According to harmonic transition-state theory on rev-vdW-DF2, AlBrCl(ads) → AlBr(ads) + Cl(ads) on Al-terminated D023-ZrAl3(110) (remark: this method missed its lab check on barriers) has a 200 °C forward rate constant, log10(k/s⁻¹) of 9.5, a 300 °C forward rate constant, log10(k/s⁻¹) of 10.0, a 400 °C forward rate constant, log10(k/s⁻¹) of 10.4 and a log10 of the site-normalized backward rate constant in s⁻¹ at unit coverages, 300 °C of 11.1.
According to harmonic transition-state theory on optB88-vdW//rev-vdW-DF2, SiH2I2* → SiH2I* + I* on Si-terminated NbSi2(10-12) with 13.7 Si/nm² preadsorbed (1.53 nm² cell) (remark: the same calculation in rev-vdW-DF2 missed its lab check on clean surfaces' barriers; the layer has a lower arrangement that the search missed) has a 200 °C forward rate constant, log10(k/s⁻¹) of 9.9, a 300 °C forward rate constant, log10(k/s⁻¹) of 10.3, a 400 °C forward rate constant, log10(k/s⁻¹) of 10.6 and a log10 of the reactive sticking probability at 300 °C of -0.4.
According to harmonic transition-state theory on optB88-vdW//rev-vdW-DF2, the decomposition of *CCHC to *CHC and *C on C-modified Rh(111) (C adatom coverage 4.0 nm⁻²) (1.01 nm² cell) (remark: the same calculation in rev-vdW-DF2 missed its lab check on clean surfaces' barriers; the layer rearranges into a higher form than its reference, and a lower one may exist) has a 200 °C forward rate constant, log10(k/s⁻¹) of -1.0, a 300 °C forward rate constant, log10(k/s⁻¹) of 1.6, a 400 °C forward rate constant, log10(k/s⁻¹) of 3.4 and a log10 of the site-normalized backward rate constant in s⁻¹ at unit coverages, 300 °C of 5.6.
At the harmonic transition-state theory on optB88-vdW//rev-vdW-DF2 level, the reaction MoCp2* → Mo(Cp)* + (Cp)* on Mo(321) (remark: the same calculation in rev-vdW-DF2 missed its lab check on barriers; an adsorbate's ring lies on the surface, and has nearly left its metal; the barrier may be too low, as DFT didn't follow the whole path) shows a 200 °C forward rate constant, log10(k/s⁻¹) of 10.3, a 300 °C forward rate constant, log10(k/s⁻¹) of 10.8 and a 400 °C forward rate constant, log10(k/s⁻¹) of 11.1.
According to harmonic transition-state theory on r²SCAN+rVV10//rev-vdW-DF2, the reaction Ru(hfac)2(CO)2* + O* → Ru(hfac)2(CO)* + CO2* on Ru(0001) precovered with 5.0 O per nm² (1.59 nm² cell, hfac: hexafluoroacetylacetonate) (remark: the same calculation in rev-vdW-DF2 missed its lab check on clean surfaces' barriers; the barrier may be too high, as the path starts above the reactants' lowest state; a lower path, on which other bonds change too, may exist; may be too fast, as any rise to the separated fragments isn't counted) has a base-10 logarithm of the per-site forward rate constant in s⁻¹ at 200 °C and unit coverages of -9.4, a base-10 logarithm of the per-site forward rate constant in s⁻¹ at 300 °C and unit coverages of -5.5 and a base-10 logarithm of the per-site forward rate constant in s⁻¹ at 400 °C and unit coverages of -2.8.
At the harmonic transition-state theory on RPBE//rev-vdW-DF2 level, the fragmentation of cyclo[CH(SiI)CHCHCHCH] into cyclopentadienyl and SiI (all species adsorbed) on the (021) plane of C49-TiSi2 (Si termination, axes ordered a < c < b) shows a 200 °C forward rate constant, log10(k/s⁻¹) of 7.5, a 300 °C forward rate constant, log10(k/s⁻¹) of 8.6, a 400 °C forward rate constant, log10(k/s⁻¹) of 9.5 and a log10 of the site-normalized backward rate constant in s⁻¹ at unit coverages, 300 °C of 6.2.
At the harmonic transition-state theory on RPBE//rev-vdW-DF2 level, Ir(cyclo[CH2CHCHCHCHCH])(MeCp)(a) → Ir(MeCp)(a) + cyclo[CH2CHCHCHCHCH](a) on the Ir(111) facet (remark: an adsorbate's ring lies on the surface, and has nearly left its metal; the barrier may be far too high, as the path may not begin at the reactant's lowest pose) shows a 200 °C forward rate constant, log10(k/s⁻¹) of 10.9, a 300 °C forward rate constant, log10(k/s⁻¹) of 11.5 and a 400 °C forward rate constant, log10(k/s⁻¹) of 11.9.
According to harmonic transition-state theory on rev-vdW-DF2, the reaction Al(N(CH3)2)(Cp)* → Al(Cp)* + N(CH3)2* on Al/Cu-terminated θ-CuAl2(101) (remark: this method missed its lab check on barriers) has a 200 °C forward rate constant, log10(k/s⁻¹) of 8.8, a 300 °C forward rate constant, log10(k/s⁻¹) of 9.5, a 400 °C forward rate constant, log10(k/s⁻¹) of 10.1 and a log10 of the site-normalized backward rate constant in s⁻¹ at unit coverages, 300 °C of 9.5.
At the harmonic transition-state theory on r²SCAN+rVV10//rev-vdW-DF2 level, the reaction Al(N(CH3)2)2(iPr-amd)* → Al(N(CH3)2)(iPr-amd)* + N(CH3)2* on Al/Cu-terminated η2-CuAl(001) (axes b < c < a) (iPr-amd: N,N'-diisopropylacetamidinate) (remark: the same calculation in rev-vdW-DF2 missed its lab check on barriers) shows a 200 °C forward rate constant, log10(k/s⁻¹) of 7.7, a 300 °C forward rate constant, log10(k/s⁻¹) of 8.6, a 400 °C forward rate constant, log10(k/s⁻¹) of 9.2, a log10 of the site-normalized backward rate constant in s⁻¹ at unit coverages, 300 °C of 7.9 and a log10 of the reactive sticking probability at 300 °C of 0.0.
At the harmonic transition-state theory on optB88-vdW//rev-vdW-DF2 level, the reaction RuHF4* + H* → RuF4* + H2* on the Al/Ru-terminated RuAl(110) surface (remark: the same calculation in rev-vdW-DF2 missed its lab check on barriers; only an estimate, as no saddle converged) shows a base-10 logarithm of the per-site forward rate constant in s⁻¹ at 200 °C and unit coverages of 0.1, a base-10 logarithm of the per-site forward rate constant in s⁻¹ at 300 °C and unit coverages of 2.4, a base-10 logarithm of the per-site forward rate constant in s⁻¹ at 400 °C and unit coverages of 4.1 and a log10 of the site-normalized backward rate constant in s⁻¹ at unit coverages, 300 °C of -1.2.
According to harmonic transition-state theory on optB88-vdW//rev-vdW-DF2, the reaction acac* → CH3C(CH)O* + CH3CO* on Co/Si-terminated CoSi2(110) (acac: acetylacetonate) (remark: the same calculation in rev-vdW-DF2 missed its lab check on barriers) has a 200 °C forward rate constant, log10(k/s⁻¹) of 7.6, a 300 °C forward rate constant, log10(k/s⁻¹) of 8.6, a 400 °C forward rate constant, log10(k/s⁻¹) of 9.4 and a log10 of the site-normalized backward rate constant in s⁻¹ at unit coverages, 300 °C of 6.8.
At the harmonic transition-state theory on optB88-vdW//rev-vdW-DF2 level, CH3CNCH3(ads) → CH3NCCH2(ads) + H(ads) on Al-terminated Ni2Al3(10-11) (remark: the same calculation in rev-vdW-DF2 missed its lab check on barriers) shows a 200 °C forward rate constant, log10(k/s⁻¹) of 1.9, a 300 °C forward rate constant, log10(k/s⁻¹) of 3.9, a 400 °C forward rate constant, log10(k/s⁻¹) of 5.2 and a log10 of the site-normalized backward rate constant in s⁻¹ at unit coverages, 300 °C of 0.9.
According to harmonic transition-state theory on optB88-vdW//rev-vdW-DF2, the reaction MoH(Cp)* → MoH* + (Cp)* on Si-terminated Mo5Si3(110) (remark: the same calculation in rev-vdW-DF2 missed its lab check on barriers; the saddle has no imaginary mode on a rigid slab) has a 200 °C forward rate constant, log10(k/s⁻¹) of -14.9, a 300 °C forward rate constant, log10(k/s⁻¹) of -10.0, a 400 °C forward rate constant, log10(k/s⁻¹) of -6.6 and a log10 of the site-normalized backward rate constant in s⁻¹ at unit coverages, 300 °C of 11.1.
According to harmonic transition-state theory on r²SCAN+rVV10//rev-vdW-DF2, the dissociation of adsorbed SiH2Br2 into adsorbed SiHBr2 and H on Mo/Si-terminated tetragonal MoSi2(110) (remark: the same calculation in rev-vdW-DF2 missed its lab check on barriers; it probably has a faster way to split; no saddle was found on the path) has a 200 °C forward rate constant, log10(k/s⁻¹) of 13.0, a 300 °C forward rate constant, log10(k/s⁻¹) of 13.1, a 400 °C forward rate constant, log10(k/s⁻¹) of 13.1, a log10 of the site-normalized backward rate constant in s⁻¹ at unit coverages, 300 °C of 12.4 and a log10 of the reactive sticking probability at 300 °C of 0.0.
According to harmonic transition-state theory on rev-vdW-DF2, the reaction SiI* → I* + Si* on Si/Ti-terminated Ti5Si3(0001) (remark: this method missed its lab check on barriers; the program warned about an electronic state; the saddle is mainly another motion than the bond's breaking) has a 200 °C forward rate constant, log10(k/s⁻¹) of 6.6, a 300 °C forward rate constant, log10(k/s⁻¹) of 7.6, a 400 °C forward rate constant, log10(k/s⁻¹) of 8.3 and a log10 of the site-normalized backward rate constant in s⁻¹ at unit coverages, 300 °C of -3.9.
At the harmonic transition-state theory on RPBE//rev-vdW-DF2 level, the reaction AlH(dmap)* → Al(dmap)* + H* on Al-terminated NiAl(100) (dmap: 1-dimethylamino-2-propoxide) shows a 200 °C forward rate constant, log10(k/s⁻¹) of 10.3, a 300 °C forward rate constant, log10(k/s⁻¹) of 10.8, a 400 °C forward rate constant, log10(k/s⁻¹) of 11.2 and a log10 of the site-normalized backward rate constant in s⁻¹ at unit coverages, 300 °C of 9.3.
According to harmonic transition-state theory on r²SCAN+rVV10//rev-vdW-DF2, the reaction Hf(MeCp)2(NH3)* → Hf(MeCp)2* + NH3* on Hf/N-terminated HfN(100) (remark: the same calculation in rev-vdW-DF2 missed its lab check on barriers; no saddle, as the path falls straight to the products) has a 200 °C forward rate constant, log10(k/s⁻¹) of 11.0, a 300 °C forward rate constant, log10(k/s⁻¹) of 11.3, a 400 °C forward rate constant, log10(k/s⁻¹) of 11.6 and a log10 of the site-normalized backward rate constant in s⁻¹ at unit coverages, 300 °C of 1.1.
According to harmonic transition-state theory on RPBE//rev-vdW-DF2, the surface reaction Si3H8_ad → SiH3SiH2SiH2_ad + H_ad on Si-terminated NiSi2(111) in the presence of 8.7 coadsorbed Cl per nm² (1.15 nm² cell) (remark: the surface itself rearranges; the layer rearranges into a higher form than its reference, and a lower one may exist; the reactant is unbound in this method, so this means little) has a 200 °C forward rate constant, log10(k/s⁻¹) of -14.4, a 300 °C forward rate constant, log10(k/s⁻¹) of -9.8 and a 400 °C forward rate constant, log10(k/s⁻¹) of -6.6.
At the harmonic transition-state theory on optB88-vdW//rev-vdW-DF2 level, the reaction Ni(CH2CHCH2)(Cp)* → Ni(CH2CHCH)(Cp)* + H* on Ni-terminated δ-Ni2Si(100) (axes b < a < c) precovered with 7.6 H per nm² (1.05 nm² cell) (remark: the same calculation in rev-vdW-DF2 missed its lab check on clean surfaces' barriers; the layer rearranges into a higher form than its reference, and a lower one may exist; an adsorbate's ring lies on the surface, and has nearly left its metal; the barrier may be too high, as the path starts above the reactants' lowest state; may be too fast, as any rise to the separated fragments isn't counted) shows a 200 °C forward rate constant, log10(k/s⁻¹) of 2.7, a 300 °C forward rate constant, log10(k/s⁻¹) of 4.5 and a 400 °C forward rate constant, log10(k/s⁻¹) of 5.8.
According to harmonic transition-state theory on r²SCAN+rVV10//rev-vdW-DF2, the dissociation of adsorbed AlH(CH3)2 into adsorbed AlH(CH3) and CH3 on mixed Al/Rh-terminated RhAl(110) precovered with 15.8 aluminum atoms per nm² (1.01 nm² cell) (remark: the same calculation in rev-vdW-DF2 missed its lab check on clean surfaces' barriers; the surface itself rearranges) has a 200 °C forward rate constant, log10(k/s⁻¹) of 10.7, a 300 °C forward rate constant, log10(k/s⁻¹) of 11.0, a 400 °C forward rate constant, log10(k/s⁻¹) of 11.2 and a log10 of the reactive sticking probability at 300 °C of 0.0.
At the harmonic transition-state theory on optB88-vdW//rev-vdW-DF2 level, the ring opening of adsorbed cyclo[C(CH3)N(CH3)SiN(CH3)] to SiN(C(CH3)(NCH3))(CH3)* on Ni(111) (remark: the same calculation in rev-vdW-DF2 missed its lab check on barriers) shows a 200 °C forward rate constant, log10(k/s⁻¹) of 8.6, a 300 °C forward rate constant, log10(k/s⁻¹) of 9.3, a 400 °C forward rate constant, log10(k/s⁻¹) of 9.9 and a log10(k_rev/s⁻¹) at 300 °C of 6.1.